DFT results

low-density amorphous structure of InGaZnO4 at 5.53 grams per cubic centimetre, O atom (bonded to 1 In, 1 Ga and 1 Zn at 1.85 to 2.09 Å), defect-free, quenched sample 2
functional: r2SCAN with semicore states
remark: such values missed their lab check; a learned potential made the glass
quadrupole coupling C_Q of ¹⁷O: 4.31 MHz

HBr/hydroxylated m-HfO2(-111), OH density 2.3 nm⁻² terminal and 2.3 nm⁻² bridging, coverage 0.76 per nm², intact
functional: rev-vdW-DF2//r2SCAN+rVV10
remark: not checked against measurements; at best metastable, as a reacted form is lower in r2SCAN+rVV10
adsorption energy (negative if bound): -0.52 eV

bare Ru(0001), reaction AlMe3 → C3H8Al* + H* (by C-H scission; AlMe3 = trimethylaluminium) at a full inhibitor layer of butanethiol (bound by BuSH → C4H9S* + ½ H2; 5.7 per nm²), less one molecule per cell,, 1.57 nm² cell, gas at 10 Pa
functional: transition-state theory on r2SCAN+rVV10
remark: not checked against measurements; assumes that the H is carried off; from a constrained structure, not a true saddle; other bonds change too; the top may be a constrained point on the way into the layer; with estimated vibrations
log10 of the net rate per site in s⁻¹, ignoring competing reactions (150 °C): 2.3
log10 of the net rate per site in s⁻¹, ignoring competing reactions (250 °C): 1.6
log10 of the net rate per site in s⁻¹, ignoring competing reactions (350 °C): 1.2

ScAl7N8 [Cm, monoclinic], Si at an interstitial site (Si_i), an ordered alloy
functional: r2SCAN
remark: the spin is unsure; a lower state may be missing
unpaired electrons (charge +2): 0.0
unpaired electrons (charge 0): 0.0
unpaired electrons (charge -1): 1
unpaired electrons (charge -2): 0.0

silicon nitride (Si3N4), recoil event initiated on the silicon sublattice, β-Si3N4 structure, bonded to 4 N, 182-atom cell at 0 K, kicked about 3° off the line of one of its bonds, away from that neighbour, 68° from pointing at a bonded neighbour, 87° from the c axis, on a line that passes 1.4 Å from the N atom 4.8 Å ahead, one trajectory after a recoil of 39.1 eV
functional: r2SCAN molecular dynamics
potential energy over the perfect crystal's (at 3.43 fs): 2.67 eV
potential energy over the perfect crystal's (at 4.82 fs): 3.90 eV
potential energy over the perfect crystal's (at 7.68 fs): 5.82 eV
potential energy over the perfect crystal's (at 11.39 fs): 8.51 eV
potential energy over the perfect crystal's (at 16.1 fs): 12.54 eV
potential energy over the perfect crystal's (at 24.9 fs): 19.19 eV

TiN(111), with a full layer of O in the places of the next N, and H on one O in three, reaction O-H* + HfCl4 → O-HfCl3* + HCl, 0.93 nm² cell
functional: optB88-vdW//r2SCAN+rVV10
remark: r2SCAN+rVV10 missed its lab check on barriers; a higher saddle may lie on the way; other bonds change too
transition-state energy (relative to the separated reactants): -1.07 eV

gaseous CuF(NH2), name: amidofluorocopper
functional: r2SCAN-D4//ωB97X-D3(BJ)
remark: not checked against measurements
vertical ionization energy: 10.13 eV

H-doped InGaZnO4 (R3m, 1.56% of O sites, 7.7×10²⁰ cm⁻³), crystal with Ga and Zn in separate layers, periodic array of neutral dopants, site beside 1 Ga and 3 Zn, at the undoped r2SCAN lattice, no spin-orbit coupling
functional: LAK on r2SCAN geometries
remark: not checked against measurements
shift of the valence band edge on doping (aligned at the host's cores): -0.055 eV
spectral weight kept by the valence band edge: 86 %
share of the valence band edge on H: 0.0 %
shift of the conduction band edge on doping (aligned at the host's cores): 0.096 eV
spectral weight kept by the conduction band edge: 95 %
share of the conduction band edge on H: 1.2 %

Al0.75Sc0.25N (wurtzite), B content 2.08% of cation sites, stress-free, one quasi-random Al35Sc12BN48 cell, single domain
functional: HSE06
remark: the same calculation in r2SCAN+rVV10 missed its lab check
piezoelectric constant d33: 15.3 pm/V
piezoelectric constant d31: -5.6 pm/V
piezoelectric constant d15: -2.1 pm/V
piezoelectric constant d33,f of a clamped film (along c): 9.33 pm/V

isolated system of one neutral sodium atom and one neutral hafnium atom, lowest electronic state found, relative to the separate atoms
functional: scalar-relativistic ωB97M-V
remark: not checked against measurements; lacks spin-orbit coupling, which matters here
interaction energy (1.5 Å apart): 13.49 eV
interaction energy (1.6 Å apart): 9.439 eV
interaction energy (1.8 Å apart): 4.912 eV
interaction energy (2 Å apart): 2.718 eV
interaction energy (2.2 Å apart): 1.534 eV
interaction energy (2.4 Å apart): 0.778 eV

diamond cubic silicon [Fd-3m, cubic], Rh at an interstitial site (Rh_i), charge 0, spin 1/2, about C2v symmetry, nucleus: Si with 4 Si at 2.32 to 2.40 Å and 1 Rh at 2.41 Å, 2.41 Å from the atom with the most spin, mean of 2 alike
functional: r2SCAN on HSE06 geometries
remark: sensitive to the k-mesh; the isotropic part lacks core polarization
isotropic ²⁹Si hyperfine coupling a: -18.1 MHz
axial ²⁹Si hyperfine coupling b (A∥ = a + 2b): -9.37 MHz

ZrO2 in the polar orthorhombic Pca2_1 phase, clamped to the polar phase's (001) plane at -3% biaxial strain, in its own lowest orientation
functional: r2SCAN+rVV10
effective coordination number of Zr: 6.7
mean bond length of Zr: 2.139 Å
effective coordination number of O: 3.4
mean bond length of O: 2.137 Å

single Ta vacancy in amorphous Ni50Ta50, mean over sites
functional: r2SCAN
remark: not checked against measurements; a learned potential made the glass; only 2 sites gave a value; sites were chosen for an easy hop of the host's atom
barrier for a neighbouring Ta atom to hop in: 0.20 eV

SiC [P63mc], inversion domain boundary of Holt's type on (10-10), after sliding sideways from the ideal structure, repeated every 30 Å
functional: HSE06 on r2SCAN geometries
remark: not checked against measurements; a shift away from the gap comes only from the repetition
calculated band gap narrowing: 0.664 eV
valence band edge relative to the perfect crystal's: 0.668 eV
conduction band edge relative to the perfect crystal's: 0.004 eV

O on N's site beside a vacancy of N in free-standing monolayer h-BN
functional: r2SCAN+rVV10
remark: depends on the cell's size; not checked against measurements
binding energy (positive if they attract) (between neutral defects): 2.84 eV

gaseous tricarbonyl(2,3-dimethylbutadiene)ruthenium (Ru(dmbd)(CO)3), O atom (bonded to C; one of 3 alike), isolated molecule
functional: HSE06 ΔSCF on r2SCAN+rVV10 geometries
remark: its lab check passed, but lacked some of these elements
core-level O 1s binding energy (from the vacuum level, calibrated to one measured line): 539.25 eV
core-level O 1s binding-energy shift (relative to O bonded to 2 H in gaseous H2O): -0.65 eV

reaction SiF* → F* + Si* on Ru/Si-terminated CsCl-type RuSi(110)
functional: harmonic transition-state theory on r2SCAN+rVV10//rev-vdW-DF2
remark: the same calculation in rev-vdW-DF2 missed its lab check on barriers
log10 of the forward rate constant in s⁻¹ (200 °C): -1.2
log10 of the forward rate constant in s⁻¹ (300 °C): 1.1
log10 of the forward rate constant in s⁻¹ (400 °C): 2.8
log10 of the backward rate constant in s⁻¹ (300 °C, per site at unit coverages): 10.8

clean, flat fcc Cu(110) surface, primitive surface cell
functional: PBEsol + Boltzmann transport
remark: the same calculation in r2SCAN missed its lab check
diffuseness 1 - p of electron scattering (share of drift momentum lost, 0 if specular): 0.111
added resistivity times thickness per surface of a thick film (averaged over current directions): 1.46 μΩ cm nm
added resistivity times thickness per surface of a thick film (current along [1-10]): 0.40 μΩ cm nm
added resistivity times thickness per surface of a thick film (current along [001]): 2.52 μΩ cm nm
diffuseness 1 - p of electron scattering (share of drift momentum lost, 0 if specular) (before relaxation): 0.116
added resistivity times thickness per surface of a thick film (if it were fully diffuse): 13.11 μΩ cm nm

gas-phase silylation MoHCp(CO)3 + SiH4 → Mo(SiH3)Cp(CO)3 + H2
functional: ωB97M-V//ωB97X-D3(BJ)
remark: not checked against measurements; part of the path wasn't followed, so the barrier may be higher
activation enthalpy at 298 K (from separated reactants, singlet path): 191.7 kJ/mol

B3-type AlN with cation-site occupancies of 33.3% Ca and 16.7% V, stress-free, one quasi-random Al24Ca16V8N48 cell
functional: r2SCAN+rVV10
remark: not checked against measurements
lattice constant a: 4.654 Å

rutile germanium dioxide [P42/mnm, tetragonal], In dopant on a Ge site (In_Ge), charge -1, no free-carrier scattering, 1e20 defects/cm³, averaged over directions
functional: PBEsol (partly with r2SCAN force constants) + T-matrix and Boltzmann transport
remark: the same calculation in r2SCAN missed its lab check on dopants that give free carriers; the defect's scattering is probably a little low
lattice thermal conductivity at 300 K (free paths limited by boundaries to 20 nm): 12.0 W/(m K)
lattice thermal conductivity at 300 K (free paths limited by boundaries to 100 nm): 19.9 W/(m K)
lattice thermal conductivity at 300 K (free paths limited by boundaries to 1000 nm): 29.0 W/(m K)

hafnium monosilicide (HfSi) [Pnma, orthorhombic], (110) surface, outer planes as cut: Si/Hf/Hf/Si at depths of 0.0/0.4/0.9/1.4 Å, axes: 6.9 × 3.8 × 5.2 Å
functional: RPBE//rev-vdW-DF2
remark: not checked against measurements
work function: 3.9 eV

organosilicate glass (SiCOH) with two methyl groups to three Si (modelled as Si27C18O45H54), reaction Si-O + H2 → Si-H + H-O of one molecule with one Si-O bond, mean over 3 typical bonds
functional: PBE0-D3(BJ) on r2SCAN+rVV10 geometries
remark: barely checked against measurements; the glass is a bond-switching model; probably about 0.2 eV too low, to judge by coupled cluster on molecules
transition-state energy (relative to the free gas and the empty glass): 2.66 eV
activation barrier (from the molecule's lowest state beside the bond): 2.76 eV

gaseous WCl2Br2, name: dibromodichlorotungsten
functional: ωB97M-V without VV10//ωB97X-D3(BJ)
remark: not checked against measurements
mean static electronic polarizability: 17.7 Å³

[Y(OH)(H2O)7]²⁺ = [Y(OH)2(H2O)5]⁺ + H2O + H⁺ (aqueous)
functional: ωB97M-V/SMD//B3LYP-D4 with no outer waters and a literature proton hydration energy
remark: this method missed its lab check; the method's mean absolute error on like measurements is 4.1 log units
pKa at 25 °C: 8.2
standard Gibbs energy of reaction at 25 °C: 46.6 kJ/mol

reaction MoH2(EtCp)2(g) + 2 NH3(g) → Mo(s) + 6 C2H4(g) + 2 HCN(g)
functional: optB88-vdW//rev-vdW-DF2
remark: this method missed its lab check, putting depositions too far uphill
electronic reaction energy: 6.14 eV
reaction free energy with each gas at 1 bar (200 °C): 1.58 eV
reaction free energy with each gas at 1 bar (300 °C): 0.71 eV
reaction free energy with each gas at 1 bar (400 °C): -0.15 eV

gas-phase dissociation AcOnBu⁺ (rearranged) → CH3CH2CH2CH2OCO + CH3⁺, parent molecule: butyl acetate
functional: ωB97M-V//ωB97X-D3(BJ)
remark: not checked against measurements
dissociation energy at 0 K: 4.89 eV

gas-phase reaction SiMe3(OMe) + HF → SiMe3F + MeOH
functional: transition-state theory on ωB97M(2)//PBE0-D3(BJ)
remark: not checked against measurements; the barrier from the reactants' complex may be much higher
log10 of the rate per molecule in s⁻¹ under 100 Pa of the co-reactant (200 °C): -5.8
log10 of the rate per molecule in s⁻¹ under 100 Pa of the co-reactant (300 °C): -4.4
log10 of the rate per molecule in s⁻¹ under 100 Pa of the co-reactant (400 °C): -3.4

LuGa3 [Pm-3m, cubic], r2SCAN structure
functional: r2SCAN + Boltzmann transport with a constant mean free path
remark: not checked against measurements
transverse orbital magnetoresistance Δρ/ρ (averaged over three axes, with field times mean free path at 100 T nm): 1.5 %
transverse orbital magnetoresistance Δρ/ρ (averaged over three axes, with field times mean free path at 1000 T nm): 37 %
longitudinal orbital magnetoresistance Δρ/ρ (averaged over three axes, with field times mean free path at 100 T nm): 1.1 %
longitudinal orbital magnetoresistance Δρ/ρ (averaged over three axes, with field times mean free path at 1000 T nm): 23 %

reaction Si(OH)3-SiH2OH + OH⁻ (Si-Si cleavage, aqueous, Si cluster model), 3 further explicit waters, etchant at 1 mol/L, associative path
functional: ωB97M-V/SMD//B3LYP-D4
remark: this method missed its lab check
electronic energy of the product complex relative to the separated reactants: -233.6 kJ/mol

H-terminated Si0.5Ge0.5(100)-(2×1) with one H per dimer atom, etch step (*Ge)(*GeH)(*Si)SiF + HF(g) + H2O(g) → (*Ge)(*GeH)SiF2 + *SiH + H2O(g) (HF breaking the Si-Si back bond, with H2O as the proton's relay), at the Si that starts bonded to F at 1.61, Si at 2.36, Ge at 2.40 and Ge at 2.46 Å, whose 2.36 Å bond breaks, 1.22 nm² cell
functional: r2SCAN+rVV10
remark: not checked against measurements; one random arrangement of the alloy
co-adsorption energy of both molecules before reaction (negative if bound): -0.93 eV
reaction energy (from the separated reactants to the separated products): -0.98 eV
reaction energy (from the separated reactants to the adsorbed products, before desorption): -1.34 eV
desorption energy of the gaseous product: 0.36 eV

a-InZnO (In:Zn = 2:1), Zn atom (bonded to 4 O; 2.76 Å from the defect) (the higher in shift of 2 such) at an O vacancy holding two H (charge +2; as one H on metal and a hydroxyl; the missing O was bonded to 2 In and 2 Zn; nearest metals In at 2.0 Å, Zn at 2.1 Å, In at 2.7 Å, Zn at 3.3 Å and Zn at 3.4 Å)
functional: r2SCAN
remark: not checked against measurements; a learned potential made the glass; without the cell's charged background, about 0.2 eV higher per unit of positive charge; with the core hole its sign may differ
initial-state Zn 1s binding-energy shift (relative to its element's mean in the defect-free film): 0.32 eV
initial-state Zn 1s binding-energy shift (relative to the same atom without the defect): 0.12 eV